{"formula": "Hf2PtCu", "sg": "#123", "xc": "SevenNet-l3i5 (machine-learned potential)", "single-crystal elastic constant C44 [GPa]": 46.43, "Poisson's ratio from the Hill-averaged bulk and shear moduli": 0.403, "longitudinal sound speed in the polycrystalline material [km/s]": 3.656, "transverse wave speed c_T in a polycrystalline solid [km/s]": 1.475, "θ_D from elastic constants [K]": 190.6}
{"formula": "AgSbTeSe", "sg": "#160", "xc": "PET-OMAD-S (machine-learned potential)", "single-crystal elastic constant C44 [GPa]": 26.40, "Poisson's ratio from the Hill-averaged bulk and shear moduli": 0.349, "longitudinal sound speed in the polycrystalline material [km/s]": 3.483, "transverse wave speed c_T in a polycrystalline solid [km/s]": 1.677, "θ_D from elastic constants [K]": 192.5}
{"formula": "In4TeSeS2", "sg": "P3m1", "xc": "PET-MAD-S 1.6+D3(BJ) (machine-learned potential)", "single-crystal elastic constant C44 [GPa]": 10.20}
{"formula": "Co2Pt2SnSb", "sg": "R3m", "xc": "PET-OMat-S (machine-learned potential)", "single-crystal elastic constant C44 [GPa]": 9.03}
{"formula": "Sn4Ge9Si3", "sg": "#156", "xc": "PET-OMAD-S (machine-learned potential)", "single-crystal elastic constant C44 [GPa]": 26.65, "Poisson's ratio from the Hill-averaged bulk and shear moduli": 0.276, "empirically estimated Vickers hardness [GPa]": 4.626, "longitudinal sound speed in the polycrystalline material [km/s]": 4.434, "transverse wave speed c_T in a polycrystalline solid [km/s]": 2.468, "θ_D from elastic constants [K]": 279.7}
{"formula": "GaScNAs", "sg": "#156", "xc": "PET-MAD-S 1.6 (machine-learned potential)", "single-crystal elastic constant C44 [GPa]": 31.55}
{"formula": "B2 PdAl", "sg": "#221", "xc": "LDA", "single-crystal elastic constant C44 [GPa]": 92.41, "Poisson's ratio from the Hill-averaged bulk and shear moduli": 0.359, "longitudinal sound speed in the polycrystalline material [km/s]": 5.682, "transverse wave speed c_T in a polycrystalline solid [km/s]": 2.663, "θ_D from elastic constants [K]": 372.6}
{"formula": "VTaTiC3", "sg": "#156", "xc": "SevenNet-l3i5 (machine-learned potential)", "single-crystal elastic constant C44 [GPa]": 191.4}
{"formula": "Cs2HgS2O6", "sg": "R-3m", "xc": "MACE-MPA-0+D3(BJ) (machine-learned potential)", "single-crystal elastic constant C44 [GPa]": 7.93, "Poisson's ratio from the Hill-averaged bulk and shear moduli": 0.409, "longitudinal sound speed in the polycrystalline material [km/s]": 3.040, "transverse wave speed c_T in a polycrystalline solid [km/s]": 1.195, "θ_D from elastic constants [K]": 151.9}
{"formula": "ScInO3", "sg": "#155", "xc": "SevenNet-l3i5 (machine-learned potential)", "single-crystal elastic constant C44 [GPa]": 65.44, "Poisson's ratio from the Hill-averaged bulk and shear moduli": 0.326, "longitudinal sound speed in the polycrystalline material [km/s]": 6.753, "transverse wave speed c_T in a polycrystalline solid [km/s]": 3.434, "θ_D from elastic constants [K]": 492.0}
{"formula": "HgZnO2", "sg": "#156", "xc": "SevenNet-l3i5 (machine-learned potential)", "single-crystal elastic constant C44 [GPa]": 17.39, "Poisson's ratio from the Hill-averaged bulk and shear moduli": 0.393, "longitudinal sound speed in the polycrystalline material [km/s]": 3.937, "transverse wave speed c_T in a polycrystalline solid [km/s]": 1.655, "θ_D from elastic constants [K]": 224.9}
{"formula": "NbRu2Mo", "sg": "#99", "xc": "PET-OMat-S (machine-learned potential)", "single-crystal elastic constant C44 [GPa]": 64.56, "Poisson's ratio from the Hill-averaged bulk and shear moduli": 0.382}